First-principles data

[transition-state theory on rev-vdW-DF2//r2SCAN+rVV10 (no better than guessing on published processes)] TiN(111), with a full layer of O in the places of the next N, and H on one O in three versus methylated amorphous SiO2 (a model of SiOCH), with 2.8 Si-CH3 and 1.4 OH per nm², initial uptake of bis(ethylcyclopentadienyl)ruthenium after the inhibitor (dimethylamino)trimethylsilane (100 Pa; a layer with a one-molecule gap in each cell wherever it stays, which leaves SiOCH with none), precursor at 10 Pa (remark: this method missed its lab check on sticking probabilities; first steps on ideal surfaces, not a film's selectivity; one patch of a glass that a learned potential made; the slab may have a lower form; this approach missed its lab check on selectivity; uptake on SiOCH may be too high; uptake on oxidised TiN is rough): log10 of the uptake rate on oxidised TiN over that on SiOCH (250 °C) = 2.3, log10 of the uptake rate on oxidised TiN over that on SiOCH (350 °C) = 1.3